Task: estimate the rev-vdW-DF2//r2SCAN+rVV10 result for the reaction [C5H9O2]* + HfCl4 → Cl* + [C5H9O2]HfCl3* at a full inhibitor layer of pivalic acid (bound by tBuCOOH + OH* → C5H9O2* + H2O; 3.3 per nm²), less one molecule per cell, on OH-terminated amorphous HfO2 (6.7 OH nm⁻²) (lateral cell area: 1.19 nm²) (remark: not checked against measurements; in the adsorbed product the ligand only bridges to the surface; one patch of a glass that a learned potential made).
Answer: ΔE_rxn (separated reactants → adsorbed products) -1.91 eV

Q: What does r2SCAN+rVV10 give for the reaction [C5H7O2]* + Ru(EtCp)(NC4H4) → EtCp* + [C5H7O2]Ru(NC4H4)* (Ru(EtCp)(NC4H4) = (ethylcyclopentadienyl)(pyrrolyl)ruthenium) at a full inhibitor layer of acetylacetone (enol) (bound by Hacac → C5H7O2* + ½ H2; 3.4 per nm²) on clean (100)-oriented TiN surface (lateral cell area: 1.78 nm²) (remark: not checked against measurements; from a constrained structure, not a true saddle; its electronic state is in doubt)?
A: The transition-state energy referenced to the reactants at infinite separation is 6.27 eV and the barrier height measured from the adsorbed state is 6.85 eV.

Q: What does r2SCAN+rVV10 give for tetrakis(dimethylamido)hafnium adsorbed on a full inhibitor layer of CF3C2H4SH (bound by CF3C2H4SH → C3H4SF3* + ½ H2; 6.1 per nm²), less one molecule per cell, on clean tungsten (110) surface (lateral cell area: 1.48 nm²) (remark: the reference layer relaxed to a lower form)?
A: The shortest distance from the molecule's H to an inhibitor's F is 2.44 Å, the z(Hf, precursor) − z(top heavy atom, undisturbed layer) is 3.0 Å and the net Bader charge on the adsorbed molecule is 0.20 e.

Task: estimate the transition-state theory on HSE06-D3(BJ)//r2SCAN+rVV10 result for the reaction [C8H17O3P]H* + Ru(EtCp)2 → [C8H17O3P]Ru(EtCp)* + EtCpH (Ru(EtCp)2 = bis(ethylcyclopentadienyl)ruthenium) at a full inhibitor layer of octylphosphonic acid (bound by OctPO3H2 + OH* → PC8H18O3* + H2O; 4.1 per nm²) on OH-terminated amorphous SiO2 (4.1 OH nm⁻²) (1.45 nm² slab cell, gas phase at 10 Pa) (remark: not checked against measurements; from a constrained structure, not a true saddle; one patch of a glass that a learned potential made; the final products' energy is unknown; the slab has a lower form; with estimated vibrations).
Answer: log10 of net reaction events per site per second at 150 °C, disregarding competing reactions -68.1, log10 of net reaction events per site per second at 250 °C, disregarding competing reactions -55.7 and log10 of net reaction events per site per second at 350 °C, disregarding competing reactions -47.3

Task: estimate the optB88-vdW//r2SCAN+rVV10 result for the reaction C3H4F3S* → C3H4F3* + S* at a full inhibitor layer of CF3C2H4SH (bound by CF3C2H4SH → C3H4SF3* + ½ H2; 6.1 per nm²) on clean copper (111) surface (lateral cell area: 1.48 nm²) (remark: r2SCAN+rVV10 missed its lab check on layers' densities and losses; a structure isn't fully relaxed).
Answer: ΔE‡ 1.40 eV

Q: What does transition-state theory on rev-vdW-DF2//r2SCAN+rVV10 give for the reaction Ta(NtBu)(NMe2)3 → Ta(NtBu)(NMe2)2* + NMe2* (Ta(NtBu)(NMe2)3 = (tert-butylimido)tris(dimethylamido)tantalum) at a full inhibitor layer of (dimethylamino)trimethylsilane (bound by SiMe3(NMe2) → SiC5H14N* + ½ H2; 1.9 per nm²) on clean ruthenium (0001) surface (1.57 nm² slab cell, gas phase at 10 Pa) (remark: not checked against measurements; from a constrained structure, not a true saddle; the inhibitors move aside, over an unknown barrier; with estimated vibrations)?
A: The log10 of the rate constant from the adsorbed state in s⁻¹ at 250 °C is -13.1.